Q: What does DD-RSH-CAM give for bismuth replacing tungsten (Bi_W) in 2H-WSe2 (P63/mmc) (remark: spin-orbit coupling matters here, and is left out; a lower state may be missing; a charge may not be stable; this method missed its lab check)?
A: The transition level ε(0/+) measured from the VBM is 0.04 eV and the donor ionization energy (0/+) is 1.47 eV.

Q: What does transition-state theory on RPBE//r²SCAN+rVV10 give for the etch step (*Si)SiF3 + HF(g) → *SiH + SiF4(g) (HF breaking the last Si-Si back bond; once the site has reacted with 2 F2) on Si(111), with one F on each top Si atom (1.15 nm² cell) (remark: r2SCAN+rVV10 missed its lab check on barriers; a lower path may exist; an adsorbed atom starts beneath the surface)?
A: The log10 of the rate of passing over the activation barrier in s⁻¹ per available site, gas reactant at 1 Torr, 25 °C is -25.5, the log10 of the rate of passing over the activation barrier in s⁻¹ per available site, gas reactant at 1 Torr, 250 °C is -13.4 and the log10 of the rate of passing over the activation barrier in s⁻¹ per available site, gas reactant at 1 Torr, 600 °C is -6.9.